Simulation summary

- silicon diphosphate (SiP2O7) (P21), no spin: r²SCAN crystallographic density Dx 3.42 g/cm3, E_coh 5.57 eV/atom; vs expt.: SiP2O7 (AIII, monoclinic, P21/c): density 3.046 g/cm³ (single crystal, X-ray density, X-ray diffraction)
- BaPbSn (P2/m): r2SCAN+rVV10 crystallographic density Dx 7.08 g/cm3, energy relative to the most stable decomposition products 7 meV per atom, E_coh 3.61 eV/atom, density of states at the Fermi energy 0.01 per eV per atom
- Cu3Os4O12 (C2/m): r2SCAN+U crystallographic density Dx 7.93 g/cm3, energy relative to the most stable decomposition products 116 meV per atom
- AgGeF3 (Pa-3): r²SCAN crystallographic density Dx 4.31 g/cm3, energy relative to the most stable decomposition products 73 meV per atom, E_coh 3.75 eV/atom
- TiCo3B2 (R-3m): r²SCAN crystallographic density Dx 7.27 g/cm3, E_coh 5.64 eV/atom, density of states at the Fermi energy 0.492 per eV per atom
- LaSc2NbS6 (P21/c): r2SCAN+rVV10 crystallographic density Dx 4.02 g/cm3, energy relative to the most stable decomposition products 69 meV per atom, E_coh 5.84 eV/atom
- Co4Ga (I4/m): r²SCAN crystallographic density Dx 8.91 g/cm3, energy relative to the most stable decomposition products 44 meV per atom, E_coh 4.38 eV/atom, density of states at the Fermi energy 0.68 per eV per atom
- NbCoPd4 (Amm2): PBEsol crystallographic density Dx 11.22 g/cm3, energy relative to the most stable decomposition products 105 meV per atom, density of states at the Fermi energy 0.71 per eV per atom